Calculated properties

Q: What does r²SCAN+D4 give for the (11-20) surface of BaCdOPo (P63mc) (8.9 Å film)?
A: The EA is 2.63 eV.

Q: What does N12-SX give for the tetragonal yttrium scandium indium nitride YScIn2N4 (100) surface (#119) (7.1 Å thick)?
A: The EA is 2.47 eV.

Q: What does PBEsol give for the monoclinic rubidium chromium iodide RbCrI3 (100) surface (#12) (20.4 Å thick)?
A: The surface formation energy is 0.09 J/m^2.

Q: What does r²SCAN give for the tetragonal niobium vanadium boride NbVB (001) surface (#139) (13.0 Å thick)?
A: The density of states within about 0.2 eV of the Fermi energy is 0.694 states/eV per atom.